[r²SCAN on r²SCAN+rVV10 geometries] bare TiO2 anatase (101) surface, surface Ti atom (bonded to 5 O, and to N of the adsorbate; 0.7 Å below the adsorbate-free surface's top heavy atom; one of 2 alike) beside intact adsorbed SiMe2(NMe2)2, surface coverage 0.86 nm⁻²: Bader charge on Ti in the ground state = 2.29 e